Calculated properties

formula	symmetry	system	functional	result
ScMnPb	P4/nmm	-	HISS	density of states within about 0.4 eV of the Fermi level 0.255 states/eV per atom; spin polarisation near the Fermi level -36.82 %; largest spin moment on one atom 4.451 μB
YZr5In6(001) surface	Immm	20.0-Å-thick slab	hybrid DFT (HSE06)	density of states within about 0.2 eV of the Fermi level 0.614 states/eV per atom